We ran HSE06 on r²SCAN geometries on an In atom (bonded to 6 O; 3.91 Å from the defect) at interstitial H (charge -1; as a hydroxyl; nearest metals In at 2.7 Å, In at 2.8 Å, In at 2.9 Å, In at 3.0 Å and In at 3.1 Å) in amorphous In2O3 (remark: such values missed their lab check, which had only other elements; a learned potential made the glass; it may ionize in a larger cell; metals trap two of the electrons, and in HSE06 such forms are almost never as stable as charge +1) and found that its quadrupole coupling constant C_Q of ¹¹⁵In is 137 MHz.
We ran DFT-HSE06 on orthorhombic CaGe [Cmcm] (r2SCAN-optimized geometry with lattice parameters c < a < b) and found that its mean Fermi velocity vF is 6.15 ×10⁵ m/s.
When C on N's site next to a vacancy of N in Si2N2O [Cmc21] (charge +3, spin 1/2, about C1 symmetry, nucleus: N with 3 Si at 1.64 to 1.76 Å, 2.88 Å from the atom with the most spin) is calculated with PBEsol on HSE06 geometries, the ¹⁴N Fermi contact hyperfine constant is 5.81 MHz, the ¹⁴N anisotropic hyperfine constant b (A∥ = a + 2b) is 2.28 MHz, the ¹⁴N nuclear quadrupole coupling constant is -1.91 MHz and the Voronoi spin population of the atom is 0.042 electrons.
When the reaction Al* + F* + Zn(C2H5)2(g) → Al(C2H5)* + ZnF(C2H5)(g) at a top Al atom (originally bonded to 3 F and 3 O) on fluorine-passivated α-Al₂O₃(0001) with 10.2 fluorine atoms per nm² (1.37 nm² supercell with the surface rebuilt) is calculated with HSE06-D3(BJ)//r²SCAN+rVV10 (remark: not checked against measurements; a state may be metastable; the starting site has a lower form; the surface has many rebuilt forms, and lower ones may exist), the ΔE of ligand uptake is 0.49 eV.
When the reaction Al(iPr-amd)(CH3)2* → Al(iPr-amd)(CH3)* + CH3* on Cu(111) (iPr-amd: N,N'-diisopropylacetamidinate) is calculated with harmonic transition-state theory on RPBE//rev-vdW-DF2 (remark: the reactant is unbound in this method, so this means little), the log10 of the forward rate coefficient in s⁻¹ at 200 °C is -4.8, the log10 of the forward rate coefficient in s⁻¹ at 300 °C is -2.1 and the log10 of the forward rate coefficient in s⁻¹ at 400 °C is -0.2.
We ran rev-vdW-DF2 on the reaction Al(C2H5)2(hfac)* → Al(C2H5)2* + hfac* on Al-terminated θ-CuAl2(001) (hfac: hexafluoroacetylacetonate) (remark: this method missed its lab check; the barrier may be too low, as DFT didn't follow the whole path; DFT didn't follow the whole path) and found that its reaction barrier measured from the adsorbed reactant is 1.17 eV and its transition-state energy referenced to the vapor-phase reactant is -1.38 eV.
When gaseous RuMe2⁻ (quartet, anion of: dimethylruthenium) is calculated with ωB97M-V//ωB97X-D3(BJ) (remark: a ground state's spin is unsure), the electronic energy of the doublet relative to the quartet is 0.28 eV.
We ran r²SCAN ΔSCF on HSE06 geometries on a Ga atom (bonded to 3 N at 1.97 to 2.10 Å and 1 Ga at 2.67 Å; 1.8 Å from the defect's centre; 5.8 Å into the GaN from the interface at the Ga face (0001) of GaN) at an N vacancy (charge -1; 5.9 Å into the GaN from the interface at the N face (000-1) of GaN) in a stack of SiO2 on the polar faces of GaN (remark: atoms' shifts narrowly missed their lab check; one small model of the interface) and found that its Ga 2p core-level shift relative to the same atom in the defect-free structure is -0.82 eV.
We ran rev-vdW-DF2 on r²SCAN+rVV10 geometries on Fe single atom on freestanding graphene with a one-hexagon pore whose 6 edge atoms are singly passivated by F (remark: not checked against measurements; a trap on the path costs more to leave; assumes that the spin changes freely) and found that its through-sheet diffusion barrier from where the atom lands is 0.46 eV.
We ran DFT-r2SCAN on an O atom (neighbours Ga at 1.87 Å (which has 3 O), Ga at 1.95 Å (5 O), Zn at 2.10 Å (4 O), Ga at 2.20 Å (5 O); 2.94 Å from the defect) at an O vacancy (charge +1; the missing O was bonded to 2 Ga and 2 Zn; nearest metals Ga at 1.8 Å, Ga at 2.0 Å, Zn at 2.5 Å, Zn at 2.5 Å and Zn at 2.8 Å) in amorphous GaZnO_x (Ga/Zn = 2/1) (remark: not checked against measurements; a learned potential made the glass; this form is never the stable one in HSE06) and found that its A_iso(¹⁷O) is -55.4 MHz, its smallest-magnitude principal value of the ¹⁷O hyperfine tensor is -45.2 MHz, its intermediate-magnitude principal component of the oxygen-17 hyperfine interaction is -45.4 MHz and its principal value of A(¹⁷O) with the largest magnitude is -75.7 MHz.
When an O atom (neighbours Zn at 1.97 Å (which has 5 O), In at 2.17 Å (4 O), In at 2.17 Å (5 O), In at 2.21 Å (5 O); 3.07 Å from the defect) at an O vacancy (charge +1; the missing O was bonded to 2 In, 1 Ga and 1 Zn; nearest metals In at 2.1 Å, In at 2.2 Å, Ga at 2.4 Å, Zn at 2.5 Å and In at 3.2 Å) in amorphous-phase InGaZnO₄ is calculated with DFT-r2SCAN (remark: a learned potential made the glass; this form is never the stable one in HSE06), the l = 0 component of the spin population in the atom's PAW augmentation sphere is 0.009 electrons and the p-projected spin density integrated over the atomic PAW sphere is 0.071 electrons.
We ran r²SCAN+rVV10 on an isolated GaN(101̄0) slab of 6 cation planes built from the P6_3mc wurtzite phase (ε∥ = -2% (biaxial), no surface passivation) (remark: not checked against measurements) and found that its average bond length in cation layer 1 from the surface (averaged over both surfaces) is 1.890 Å, its average bond length in cation layer 2 from the surface (averaged over both surfaces) is 1.932 Å and its average bond length in cation layer 3 from the surface (averaged over both surfaces) is 1.931 Å.